First-principles data

InGaZnO4 (space group P2/m, No. 10), osmium-on-gallium substitution, Ga and Zn ordered in rows, charge +3, spin 1, about Cs symmetry, nucleus: O with 1 Ga at 1.93 Å, 1 Os at 2.06 Å and 2 Zn at 2.10 Å, 2.06 Å from the atom with the most spin | r2SCAN on HSE06 geometries (remark: the sign means little, as η is near 1) | electric quadrupole interaction constant eQV_zz/h of O-17 2.39 MHz